r2SCAN ΔSCF predicts that the metal atom (of those within 4 Å) whose 1s level changes most at interstitial H (charge +1) in amorphous In-Ga-O with In:Ga = 1:1 (remark: not checked against measurements; a learned potential made the glass; some sites include a lasting rearrangement of the glass) has a Ga 2p binding energy shift scatter (1σ, 6 sites where the selected atom is Ga) of 0.29 eV and an In 3d binding energy shift scatter (1σ, 10 sites where the selected atom is In) of 0.23 eV.

r2SCAN ΔSCF predicts that a metal with a share of the trapped electrons at interstitial H (charge -1; with two electrons trapped on metals) in amorphous Ga-Zn oxide (Ga:Zn = 1:1) (remark: not checked against measurements; a learned potential made the glass; some sites may ionize in a larger cell; most sites include a lasting rearrangement of the glass; most sites are probably less stable than at charge +1) has a Ga 2p binding energy shift scatter (1σ, 6 sites where the selected atom is Ga) of 0.32 eV and a Zn 2p binding energy shift scatter (1σ, 10 sites where the selected atom is Zn) of 0.40 eV.

r2SCAN ΔSCF predicts that the nearest metal to an H on metal at an O vacancy holding one H (charge -1; with two electrons trapped on metals) in amorphous Ga₂O₃ (a-Ga₂O₃) (remark: not checked against measurements; a learned potential made the glass; some sites include a lasting rearrangement of the glass; most sites are probably less stable than at charge +1) has a Ga 2p binding energy shift scatter (1σ, 10 sites where the selected atom is Ga) of 0.28 eV.

LAK ΔSCF on r2SCAN geometries predicts that the nearest metal to an H on metal at an O vacancy holding one H (charge -1; with two electrons trapped on metals) in amorphous InGaZnO₄ (a-InGaZnO₄) (remark: not checked against measurements; a learned potential made the glass; most sites may ionize in a larger cell; some sites include a lasting rearrangement of the glass; most sites are probably less stable than at charge +1) has a Ga 2p binding energy shift scatter (1σ, 18 sites where the selected atom is Ga) of 0.21 eV and an In 3d binding energy shift scatter (1σ, 13 sites where the selected atom is In) of 0.25 eV.

LAK ΔSCF on r2SCAN geometries predicts that the nearest metal to an H on metal at an O vacancy holding one H (charge -1; with two electrons trapped on metals) in amorphous In-Ga oxide (In:Ga = 3:1) (remark: not checked against measurements; a learned potential made the glass; most sites may ionize in a larger cell; some sites include a lasting rearrangement of the glass; most sites are probably less stable than at charge +1) has a Ga 2p binding energy shift scatter (1σ, 5 sites where the selected atom is Ga) of 0.18 eV.

r2SCAN ΔSCF gives a metal with a share of the trapped electrons at an O vacancy holding one H (charge -1; with two electrons trapped on metals) in a-InGaZnO (In:Ga:Zn = 2:1:1) (remark: not checked against measurements; a learned potential made the glass; some sites may ionize in a larger cell; some sites aren't minima in HSE06; some sites include a lasting rearrangement of the glass; most sites are probably less stable than at charge +1) a Ga 2p binding energy shift scatter (1σ, 7 sites where the selected atom is Ga) of 0.36 eV.

r2SCAN ΔSCF predicts that the nearest metal to an H on metal at interstitial H (charge -1) in a-InGaZnO (In:Ga:Zn = 1:3:2) (remark: not checked against measurements; a learned potential made the glass; some sites include a lasting rearrangement of the glass; most sites probably have a lower form) has a Ga 2p binding energy shift scatter (1σ, 6 sites where the selected atom is Ga) of 0.29 eV and an In 3d binding energy shift scatter (1σ, 4 sites where the selected atom is In) of 0.36 eV.